According to B3LYP-D4/C-PCM, the first TS on the Ge–O cleavage pathway for F⁻ attack on the GeO2 model cluster Ge(OH)3-OGe(OH)3 in aqueous solution (4 further explicit waters, etchant at 1 mol/L, associative path; at this point: Ge-F forms) has a Ge-O bond distance (bond to the leaving group) of 1.778 angstrom, a magnitude of the imaginary vibrational frequency of 101 cm⁻¹, a Ge-F distance (forming bond) of 2.311 angstrom and an angle of the bond being formed to the leaving-group bond of 83 degrees.

At the ωB97X-D3(BJ) level, the TS of the ligand exchange Si(OCH3)4(g) + GeH4(g) → SiH(OCH3)3(g) + GeH3OCH3(g) (singlet path) shows a Ge-O distance (forming bond) of 1.91 angstrom and a MBO of the forming Ge–O bond of 0.60.

At the B3LYP-D4/C-PCM level, the first intermediate in the aqueous cleavage of the Ge-O bond of Ge(OH)3-OSiH3 (a cluster model of SiGe's oxide) by HF (6 further explicit waters, etchant at 1 mol/L, associative path; at this point: adduct) shows a Ge-O bond distance (bond to the leaving group) of 1.870 angstrom, a germanium–fluorine distance in the new bond of 1.906 angstrom and an angle subtended at the central atom by the added group and the leaving group of 180 degrees.

According to B3LYP-D4/C-PCM, the first intermediate on the neutral-water route for aqueous cleavage of the Ge–O bond of Ge(OGeH3)2(OH)–OGeH3 (cluster model of GeO2) (3 further explicit waters, in pure water, associative path; at this point: adduct) has a Ge-O bond distance (bond to the leaving group) of 1.795 angstrom.

At the B3LYP-D4/C-PCM level, the second transition state in the aqueous cleavage of the Ge-O bond of Ge(OH)3-OGe(OH)3 (a cluster model of GeO2) by F⁻ (1 further explicit water, etchant at 1 mol/L, associative path; at this point: Ge-O breaks) shows a Ge-O bond distance (bond to the leaving group) of 2.745 angstrom and a magnitude of the imaginary vibrational frequency of 97 cm⁻¹.

According to B3LYP-D4/C-PCM, the second intermediate in the aqueous cleavage of the Ge-O bond of Ge(OH)3-OSiH3 (a cluster model of SiGe's oxide) by H3PO4 (6 further explicit waters, etchant at 1 mol/L, associative path; at this point: adduct) has a Ge-O bond distance (bond to the leaving group) of 2.036 angstrom.

According to B3LYP-D4/C-PCM, the third transition state in the aqueous cleavage of the Ge-O bond of Ge(OH)3-OSiH3 (a cluster model of SiGe's oxide) by H3PO4 (1 further explicit water, etchant at 1 mol/L, associative path; at this point: Ge-O breaks) has a Ge-O bond distance (bond to the leaving group) of 2.684 angstrom and a magnitude of the imaginary vibrational frequency of 53 cm⁻¹.

At the B3LYP-D4/C-PCM level, the second intermediate in the aqueous cleavage of the Ge-O bond of GeF3-OSi(OH)3 (a cluster model of a silicate of Ge) by H3PO4 (3 further explicit waters, etchant at 1 mol/L, associative path; at this point: adduct) shows a Ge-O bond distance (bond to the leaving group) of 1.756 angstrom.

At the B3LYP-D4/C-PCM level, the fifth transition state in the aqueous cleavage of the Ge-O bond of GeF3-OSi(OH)3 (a cluster model of a silicate of Ge) by HF with H3O⁺ (3 further explicit waters, etchant at 1 mol/L, its parts already together, associative path; at this point: Ge-O breaks) shows a Ge-O bond distance (bond to the leaving group) of 2.939 angstrom and a magnitude of the imaginary vibrational frequency of 58 cm⁻¹.

At the B3LYP-D4/C-PCM level, the second intermediate in the aqueous cleavage of the Ge-O bond of Ge(OH)F2-OSiH3 (a cluster model of SiGe's oxide) by OH⁻ (3 further explicit waters, etchant at 1 mol/L, associative path; at this point: adduct) shows a Ge-O bond distance (bond to the leaving group) of 1.787 angstrom.

At the B3LYP-D4/C-PCM level, the intermediate in the aqueous cleavage of the Ge-O bond of Ge(GeH3)3-OGeH3 (a cluster model of germanium's native oxide) by acid hydrolysis with H3O⁺ (3 further explicit waters, etchant at 1 mol/L, associative path; at this point: adduct) shows a Ge-O bond distance (bond to the leaving group) of 2.416 angstrom.